Computed values

- Si (silicon), As_Si–Pt_Si center, charge -1, spin 1, about C3v symmetry, nucleus: Si with 4 Si at 2.36 Å, 5.93 Å from the atom with the most spin, mean of 6 alike: r2SCAN on HSE06 geometries (remark: the ground state is unsure; sensitive to the k-mesh; the isotropic part lacks core polarization) A_iso(²⁹Si) -23.9 MHz, axial spin-dipolar term b of the ²⁹Si A-tensor (A∥ = a_iso + 2b) -2.11 MHz